Computed values

1. YRhTiO5 (Cmc2_1): r2SCAN meta-GGA heat of formation -2.64 eV/atom
2. lithium nitridoferrate(III) (P-4m2): r2SCAN meta-GGA heat of formation -0.51 eV/atom
3. TaW2N5 (P21/c): r2SCAN meta-GGA heat of formation -0.71 eV/atom
4. MnCrO3 (P-1): r2SCAN+U heat of formation -2.17 eV/atom